First-principles data

Calculations on the (100) facet of ZrNb₂N (zirconium niobium nitride) in P4/nmm, No. 129 (8.2 Å thin film) with r2SCAN yield a work function of 3.34 eV.